With RPBE//rev-vdW-DF2, we obtain for the reaction CH3OH* → CH2OH* + H* on Ir(111) an activation energy from the adsorbed reactant of 0.75 eV and an apparent activation barrier, referenced to the gas-phase reactant of 0.71 eV. Calculations on a shorted capacitor of wurtzite AlN (0001) between Co-ended CoAl(001) electrodes (8 cation planes thick, CsCl-type CoAl strained to fit the film, abrupt single-domain model, planes counted from the interface that the polarization points away from) with r2SCAN+rVV10 (remark: not checked against measurements) yield a layer-projected DOS at the Fermi energy, cation layer 7 of 0.014 per eV per cation and a layer-projected DOS at the Fermi energy, cation layer 8 of 0.026 per eV per cation. Calculations on the reaction [C3H7O]* + Hf(NMe2)4 → NMe2* + [C3H7O]Hf(NMe2)3 (Hf(NMe2)4 = tetrakis(dimethylamido)hafnium) at a full inhibitor layer of isopropanol (bound by iPrOH → C3H7O* + ½ H2; 4.0 per nm²) on bare W(110) (1.48 nm² cell, gas at 10 Pa) with transition-state theory on r2SCAN+rVV10 (remark: not checked against measurements; a structure isn't fully relaxed; from a constrained structure, not a true saddle; includes a rearrangement of the surface; the top may be a constrained point on the way into the layer; with estimated vibrations) yield a log10 A (s⁻¹), reaction from the adsorbed state, 250 °C of 8.5 and a log10 of the surface reaction rate constant relative to the adsorbed state, k in s⁻¹, T = 250 °C of -14.5. Calculations on Ti2Ag (I4/mmm) (r2SCAN structure) with HSE06 + Boltzmann transport with a constant mean free path (remark: the same calculation in r2SCAN missed its lab check) yield an apparent charge-carrier density from the modulus of the mean Hall constant at 295 K of 4.30 ×10²² cm⁻³ and a Hall mobility at 295 K normalized to a 1 nm mean free path of 0.931 cm2/V·s. With r2SCAN meta-GGA, we obtain for an O atom (bonded to 2 Ga and 2 Zn; 2.98 Å from the defect) at an O vacancy holding one H (charge -1; as H on metal; the missing O was bonded to 1 In and 3 Ga; nearest metals Ga at 1.8 Å, Ga at 2.2 Å, In at 2.2 Å, Ga at 2.4 Å and Ga at 3.0 Å) in amorphous In-Ga-Zn oxide (In:Ga:Zn = 1:3:2) (remark: not checked against measurements; a learned potential made the glass; metals trap two of the electrons, and in HSE06 such forms are almost never as stable as charge +1; includes a lasting rearrangement of the glass; without the cell's charged background, about 0.2 eV higher per unit of positive charge; with the core hole its sign may differ) an O 1s binding energy shift in the initial-state approximation, relative to the O mean in the pristine film of 0.82 eV and an initial-state ΔBE(O 1s) vs. the same atom without the defect of 0.05 eV. Calculations on BaCu2P4 (Fddd) (r2SCAN-optimized geometry with lattice parameters a < b < c) with HSE06 hybrid DFT (remark: its Fermi surface is small, so slight doping could change this greatly) yield an areal ballistic conductance for transport normal to the (001) plane of 0.0255 ×10¹⁵ S/m², an areal ballistic conductance for transport normal to the (100) plane of 0.0232 ×10¹⁵ S/m², an areal ballistic conductance for transport normal to the (010) plane of 0.0254 ×10¹⁵ S/m², an areal ballistic conductance for transport normal to the (110) plane of 0.0245 ×10¹⁵ S/m², an areal ballistic conductance for transport normal to the (101) plane of 0.0236 ×10¹⁵ S/m² and an areal ballistic conductance for transport normal to the (011) plane of 0.0258 ×10¹⁵ S/m². Calculations on an O atom (bonded to 1 In, 1 Ga and 1 Zn at 1.84 to 2.20 Å) in amorphous 2:2:1 indium-gallium-zinc oxide (non-defective cell, melt-quench realization 7) with LAK on r2SCAN geometries (remark: such values missed their lab check; a learned potential made the glass) yield a nuclear quadrupole coupling constant C_Q of ¹⁷O of -2.99 MHz. With r2SCAN meta-GGA, we obtain for a Ga atom (bonded to 4 O at 1.83 to 1.85 Å) in amorphous 1:2:1 indium-gallium-zinc oxide (non-defective cell, melt-quench realization 1) (remark: such values missed their lab check; a learned potential made the glass) a ⁷¹Ga QCC (C_Q) of 11.1 MHz and an EFG asymmetry parameter η of 0.74. With r2SCAN+rVV10//rev-vdW-DF2, we obtain for Hf(C5H5)3 in the solid state (molecular crystal in the P63/m structure, primitive cell of 2 formula units) (remark: the same calculation in rev-vdW-DF2 missed its lab check on differences between like compounds) an energy of sublimation in the static-lattice approximation of 131.9 kJ/mol and a sublimation enthalpy at 298 K, estimated as the static lattice energy magnitude minus 2RT of 127.0 kJ/mol. With r2SCAN+rVV10 on rev-vdW-DF2 geometries, we obtain for an ordered monolayer of the carboxylic acid C13H10O2 (R-COOH → RCOO* + ½ H2, R = biphenyl-4-yl) on bare Mo(110) (4.77 molecules per nm², 2 per cell) (remark: not checked against measurements) a grafting energy per molecule from the vapour onto the ungrafted surface (favourable when negative) of -2.97 eV and a work function of the bare surface of 4.76 eV. Calculations on Pd2Si (P-62m) (r2SCAN structure) with r2SCAN+SOC + Boltzmann transport with a constant mean free path (remark: the same calculation in r2SCAN missed its lab check; the mean Hall coefficient's sign depends on the scattering that is assumed) yield a 295 K ordinary Hall coeff. (low field, B along a, − for electrons, + for holes) of 5.89 ×10⁻¹⁰ m³/C, an initial slope dρ_H/dB of the ordinary Hall resistivity at 295 K for B ∥ c (negative if electron-like) of -5.28 ×10⁻¹⁰ m³/C and an ordinary Hall coefficient R0 in the weak-field limit at 295 K, averaged over directions (negative for electron-like carriers) of 2.17 ×10⁻¹⁰ m³/C. Calculations on IrSi deposition on the Si-terminated (011) face of IrSi (indexed with b < a < c) by thermal ALD with successive exposures to Ir(CH2CHCH2)(CO)3 and SiH3Cl (doses: 10 Pa for 2 s then 100 Pa for 10 s, with 5 s purges) with a mean-field microkinetic model on RPBE//rev-vdW-DF2 (worse than guessing on published processes) (remark: this model missed its lab check; growth from the precursor alone may be false; the model has no sink for the precursor's carbon, so any that stays limits growth; some by-products' volatility is assumed; unlimited, CVD-like growth from an endless supply of gas, off the film's composition, with solid C favoured) yield a net growth per cycle (GPC) of Ir at 300 °C of 11 atoms/nm², a net growth per cycle (GPC) of Si at 300 °C of 0.25 atoms/nm², a net growth per cycle (GPC) of Ir at 400 °C of 350 atoms/nm² and a net growth per cycle (GPC) of Si at 400 °C of 5.4 atoms/nm².